| Compound | Symmetry | System | Theory | E(ε) − E(0) [meV/atom] | Direction-averaged in-plane stress σ_ip (positive for tension) [GPa] |
|---|---|---|---|---|---|
| Ga3AlPAs3 | R3m | -2.4% biaxial strain in the (11-20) plane | r2SCAN+rVV10 | 13.91 | -4.321 |
| Mg₆SeTe₅ | R3 | (101̄0) biaxial strain, ε = +2% | DFT-PBEsol | 4.298 | 1.097 |